Simulation summary

We ran r2SCAN on Ca2SnN (space group P21/m) and found that its volume is 22.9 Å³/atom.